First-principles data

We ran r²SCAN+rVV10 on Co_6 on TiN(111) whose next N layer is fully replaced by O (lowest heaped or upright form) (remark: an idealized termination) and found that its r$_{min}$(Co-Co) within the cluster is 2.24 angstrom, its d$_{min}$(O_surf) is 1.93 angstrom, its sum of the Bader charges of the cluster atoms is 2.36 e, its net Hirshfeld spin moment of the cluster is 12.8 μ_B and its energy to detach the cluster from the support with its shape held frozen (positive if bound) is 6.17 eV.